DFT results

Q: What does r²SCAN give for tetragonal YSc₂GaC (P4/mmm)?
A: The interband imaginary permittivity ε″ at 3 eV is 12 and the interband imaginary permittivity ε″ at 5 eV is 6.6.

Q: What does r²SCAN give for cubic ScMgRuCu (F4̄3m)?
A: The interband imaginary permittivity ε″ at 0.5 eV is 203, the interband imaginary permittivity ε″ at 0.75 eV is 87, the interband imaginary permittivity ε″ at 1 eV is 44, the interband imaginary permittivity ε″ at 1.25 eV is 27, the interband imaginary permittivity ε″ at 1.5 eV is 18 and the interband imaginary permittivity ε″ at 2 eV is 15.